| Crystal | Space group | Case | Theory | Calculated bandgap [eV] | experiment |
|---|---|---|---|---|---|
| hafnium(IV) silicate | I$\bar{4}$ | at the lattice parameters of GeSiO$_4$ | HSE06 | 6.82 | unstrained HfSiO4 (amorphous): band gap 6.0 eV |
| cuprite (red copper oxide) | - | (001) in-plane biaxial strain of +1.5% | GW (G0W0@PBE) | 0.98 | unstrained Cu2O (Pn-3m): band gap 2.1 eV (298 K) |
| cubic barium metatitanate | - | -0.5% axial strain in the [110] direction | PBE0 | 3.87 | unstrained BaTiO3 (Pm-3m): band gap 3.41 eV (thermal gap from high-temperature equilibrium conductivity (above 600 C), conductivity minimum vs PO2) |
| WTiV2Si4 | Pmm2 | -1.5% biaxial strain in the (100) plane | PBEsol | 0.00 | - |